According to LAK on r2SCAN geometries, an H atom (neighbours Zn at 1.72 Å (which has 3 O), In at 1.91 Å (4 O); nearest O at 2.50 and 2.55 Å) at an O vacancy holding two H (charge 0; as two H on metals; the missing O was bonded to 3 In and 1 Zn; nearest metals In at 1.8 Å, Zn at 2.0 Å, In at 2.2 Å, In at 2.6 Å and Ga at 3.5 Å) in amorphous InGaZnO₄ (remark: such values missed their lab check, which had only other elements; a learned potential made the glass; includes a lasting rearrangement of the glass; the sign means little, as η is near 1) has a ²H quadrupole coupling constant C_Q of -0.037 MHz and a quadrupolar asymmetry parameter η_Q of 0.96.